Calculated properties

Calculations on thermal atomic layer deposition of Rh on Rh(111) using [RhCl(PF₃)₂]2, CH₃CH₂I and H₂, pulsed in that order (doses: 10 Pa for 2 s then 100 Pa for 10 s then 100 Pa for 10 s, with 5 s purges) with a mean-field microkinetic model on optB88-vdW//rev-vdW-DF2 (worse than guessing on published processes) (remark: this model missed its lab check; self-limited growth, with solid Rh2P favoured; not yet steady) yield a net growth per cycle of rhodium at a deposition temperature of 300 °C of 3.5 atoms/nm².